With the learned potential PET-MAD (on structures that it relaxed and DFT didn't), we obtain for Na3VO4 (sodium orthovanadate) (P-421c) (ion: Na, by: vacancy) a vacancy-mediated Na migration barrier (MLIP) of 0.14 eV and an Em(V_Na) for 3D percolation (MLIP) of 0.19 eV.
Calculations on Na4SiS4 (sodium orthothiosilicate) (P-421c) (ion: Na, by: vacancy) with the learned potential PET-MAD (on structures that it relaxed and DFT didn't) yield a vacancy-mediated Na migration barrier (MLIP) of 0.17 eV and an Em(V_Na) for 3D percolation (MLIP) of 0.21 eV.
With the learned potential PET-MAD (on structures that it relaxed and DFT didn't), we obtain for NaNbMoO6 (Ima2) (ion: Na, by: vacancy) a vacancy-mediated Na migration barrier (MLIP) of 0.25 eV and an Em(V_Na) for 3D percolation (MLIP) of 0.39 eV.
Calculations on NaNiCoO4 (P2/m) (ion: Na, by: vacancy) with the learned potential PET-MAD (on structures that it relaxed and DFT didn't) yield a vacancy-mediated Na migration barrier (MLIP) of 0.63 eV.